DFT results

At the PBEsol on HSE06 geometries level, vanadium replacing Si in alpha-quartz silicon(IV) oxide in P3₂21 (charge 0, spin 1/2, about C2 symmetry, nucleus: V with 4 O at 1.76 to 1.77 Å, part of the defect and with the most spin) (remark: transition-metal guests' couplings missed their lab check; the orbital term is left out, and may be large) shows an axial ⁵¹V hyperfine coupling b (A∥ = a + 2b) of -86.0 MHz.